DFT results

When C2H6 on the (111) surface of nickel is calculated with rev-vdW-DF2, the d_max(C-H) within the adsorbate is 1.11 Å and the d_C–C of the adsorbed species is 1.52 Å.
We ran rev-vdW-DF2 on C2H6 on the Al/Rh-terminated (110) surface of RhAl and found that its d_max(C-H) within the adsorbate is 1.12 Å and its d_C–C of the adsorbed species is 1.52 Å.
When C2H6 adsorbed on Co/Si-terminated CoSi(100) is calculated with rev-vdW-DF2, the d_max(C-H) within the adsorbate is 1.13 Å and the d_C–C of the adsorbed species is 1.52 Å.
We ran rev-vdW-DF2 on WO(CH3)Cl3 adsorbed on W(110) (remark: some starts fell apart, so it may be short-lived) and found that its d_max(C-H) within the adsorbate is 1.17 Å, its d_max(W-Cl) within the adsorbate is 2.55 Å and its internal W-O bond length of the adsorbate is 2.12 Å.
We ran rev-vdW-DF2 on adsorbed CH3Br on silicon-terminated MoSi2(10-11) (hexagonal polymorph) and found that its d_max(C-H) within the adsorbate is 1.10 Å and its internal C-Br bond length of the adsorbate is 1.96 Å.